Calculated properties

crystal  symmetry  method  remark  energy of mixing from Pb2HfZrO6 and Sr2HfZrO6 in the R3m structure [meV/atom]
rhombohedral SrPbHfZrO6  R3m  PBE  doubtful: the cell and its end members may not have kept one structure  2.943